Computed values

- Ir(111) (clean), band of the skeletal bend at CH bonded to two C and Ru (mixed with the bend of CH bonded to two C and Ir; skeletal bend at Ru bonded to five C and three Ir; the higher in wavenumber of 2 such; 2 modes per cell) at the reacting site after the step RuCp2 → Ru(C5H5)* + C5H5*, cell area 1.0 nm²: r2SCAN+rVV10 (remark: such values missed their lab check in r2SCAN+rVV10; the product may have lower forms) intensity-weighted mean harmonic frequency 829 1/cm
- OH-terminated α-Al2O3(0001) with 15.3 bridging OH nm⁻², band of the bend of OH bonded to two Al (mixed with the bend of OH bonded to two Al and Hf; the highest in wavenumber of 3 such; one mode per cell) at the reacting site before the step O-H* + (O)2HfCl2* → (O)3HfCl* + HCl (earlier: HfCl4 binds at O-H and loses Cl as HCl, then the grafted group loses Cl as HCl to another O-H), cell area 1.4 nm²: r2SCAN+rVV10 (remark: such values missed their lab check in r2SCAN+rVV10) harmonic wavenumber 1054 1/cm, harmonic wavenumber after deuteration (H → D) 792 1/cm
- α-cristobalite SiO2(101) with 4.9 single silanols per nm², band of the Si-O stretch of OH bonded to Si and Y (one mode per cell) at the reacting site after the step Y-O-H* + HfCl4 → Y-O-HfCl3* + HCl (earlier: YCp3 binds at O-H and loses Cp as CpH, then H2O replaces the grafted group's Cp with OH, releasing CpH (twice)), 1.6 nm² cell: rev-vdW-DF2 (remark: such values missed their lab check in r2SCAN+rVV10; one OH had gained or lost an atom beforehand, which the equation doesn't show; the product may have lower forms) harmonic wavenumber 866 1/cm
- bare Ru(0001), band of the skeletal bend at N bonded to two C and two Ru (mixed with the antisymmetric Ru-N stretch of N bonded to two C and two Ru; skeletal bend at Ru bonded to N and 9 Ru; the lower in wavenumber of 2 such; one mode per cell) at the reacting site after the step Ti(NMe2)4 → Ti(NMe2)3* + NMe2*, 1.0 nm² cell: PBEsol (remark: such values missed their lab check in r2SCAN+rVV10; the product may have lower forms) harmonic wavenumber 403 1/cm